Computed values

HSE06 on r2SCAN+rVV10 geometries predicts that the monoclinic P21/c phase of Hf0.5Zr0.5O2 with 6.25 cat.% Sn and an uncompensated O-vacancy site fraction of 1.56% (no applied stress, one SQS realization with cell contents Hf15Zr15Sn2O63) (remark: not checked against measurements) has a highest occupied electronic level measured from that of the polar Pca2_1 structure, with energies lined up at the anions of 0.07 eV and a conduction band minimum relative to that of the polar Pca21 phase (aligned at the anions) of -0.02 eV.
transition-state theory on r2SCAN+rVV10 predicts that the reaction OH* + Hhfac → hfac* + H2O (Hhfac = hexafluoroacetylacetone (enol)) on amorphous HfO2 with 6.7 OH/nm² (at a gas pressure of 10 Pa, in a 1.19 nm² simulation cell) (remark: not checked against measurements; one patch of a glass that a learned potential made; other bonds change too; with estimated vibrations) has an Arrhenius-form activation energy for release of the gaseous product from the surface at 250 °C of 1.85 eV, a log10 of the prefactor of desorption of the gaseous product in s⁻¹ at 250 °C of 15.2 and a base-10 logarithm of the product desorption rate constant in s⁻¹ at 250 °C of -2.6.
ωB97M-V//ωB97X-D3(BJ) gives gaseous SiCl2(Me-amd) (name: dichloro(N,N'-dimethylacetamidinato)silicon) (remark: not checked against measurements) an adiabatic ionization energy of 4.75 eV.
ωB97M-V/SMD//B3LYP-D4 with no outer waters predicts that the neutral complex [InCl3(H2O)3] in water (distorted octahedron, spin multiplicity 1) has an energy of the highest occupied molecular orbital of -10.292 eV, an E(LUMO) (may correspond to a diffuse state) of 0.079 eV, a continuum solvation energy of -155.1 kJ/mol and a magnitude of the dipole moment of 14.76 D.
r2SCAN+rVV10 gives adsorbed Cl2 on CH3-terminated amorphous SiO2, with 4.1 CH3 per nm² bonded to surface Si (non-dissociative adsorption, θ = 0.69 nm⁻²) (remark: one small patch, and a learned potential made the glass; at best metastable, as a reacted form is lower in r2SCAN+rVV10) a shortest non-bonded adsorbate Cl to surface O distance of 2.76 Å and a largest-magnitude change in Cl-Cl bond length on adsorption (signed) of 0.015 Å.
PBEsol on rescaled r2SCAN geometries gives an isolated [111] nanowire with a diameter of 0.81 nm, made of AlIr (space group #221) (modeled as a periodic Al10Ir10 cell of 20 atoms) (remark: not checked against measurements) an excess energy with respect to bulk at 0 K of 1.121 eV/atom and an excess energy normalized by the nominal surface area at 0 K of 2.72 J/m^2.
DFT (r2SCAN) predicts that interstitial H at the coincidence interface of C54 TiSi2(001) with Si-terminated 3C-SiC(111) (one solute per 0.59 nm² of interface, 3:7 surface-cell match, rotation angle 10.7°, SiC under 1.6% and 1% in-plane strain, a shortest, c longest) (remark: this method missed its lab check; an idealized interface, with no sites tried inside the SiC) has a Rice-Wang change in work of separation per solute atom, solute on the TiSi2 fracture surface (negative if embrittling) of -0.49 eV and a ΔW_sep (solute on the TiSi2 fracture surface) of -0.13 J/m^2.
DFT (r2SCAN) predicts that He trapped at a vacancy of N in TaN (space group P-6m2) (He next to 2 N and 4 Ta) has a minimum He-N distance of 2.08 Å, a minimum He-Ta distance of 2.13 Å and a distance from He to the nearest ideal N lattice site (vacant) of 1.11 Å.
DFT (r2SCAN) predicts that Sn substituting for Ni at the Σ3 (112)[1-10] symmetric tilt grain boundary in CsCl-type NiAl (substituting for Ni 2.4 Å from the boundary plane, one solute atom per 0.80 nm²) (remark: not checked against measurements) has a ΔE_seg from a substitutional site in bulk NiAl (negative = attractive) of 0.12 eV.
DFT (r2SCAN) predicts that Ru at the Cu position in θ-Al2Cu (space group #140) (remark: not checked against measurements) has an Ω_rel of 3.7 Å3, a biaxial strain coefficient of the formation energy, (001) plane, tensile strain positive of -43 meV/% and a strain coefficient of the formation energy for uniaxial stress along [100], tension positive of -14 meV/%.
LAK on r2SCAN geometries predicts that an O atom (neighbours Ga at 1.82 Å (which has 3 O), Ga at 1.88 Å (3 O), Zn at 2.01 Å (4 O); 2.4 Å from the defect) at an O vacancy holding one H (charge 0; as H on metal; the missing O was bonded to 1 In and 2 Ga; nearest metals Ga at 1.6 Å, In at 2.1 Å, Ga at 2.4 Å, In at 3.5 Å and Zn at 3.5 Å) in low-density a-InGaZnO4 model with ρ = 5.53 g·cm⁻³ (remark: not checked against measurements; a learned potential made the glass; this form is never the stable one in HSE06) has a contact hyperfine parameter for O-17 of -45.3 MHz, a ¹⁷O HFC tensor principal value of least magnitude of -34.4 MHz, a ¹⁷O hyperfine tensor eigenvalue of second-largest magnitude of -34.6 MHz and a principal value of A(¹⁷O) with the largest magnitude of -67.0 MHz.
DD-r2SCAN predicts that a N interstitial complexed with a C substitutional in diamond cubic Si (space group #227) (ground-state structure at each charge state q) has a P_min (q = +1, EF at VBM), lowest principal value of the elastic dipole tensor Pij (P > 0 for expansion) of -23.1 eV, a second-largest principal value of the elastic dipole tensor Pij at q = +1 with the Fermi level at the valence band edge (positive sign for expansion) of -10.4 eV and a largest elastic dipole eigenvalue at charge +1, Fermi energy at the valence-band maximum (positive if the lattice expands) of -0.1 eV.